Simulation summary

Y$_2$Ru$_4$BCP$_2$ [C2/m, no. 12] was studied in DFT-LDA (remark: doubtful: it includes the strain energy of another functional's geometry), where its enthalpy of mixing ΔH$_{mix}$ from the Cmcm end members YRu$_2$CP and YRu$_2$BP equals -0.827 meV atom⁻¹.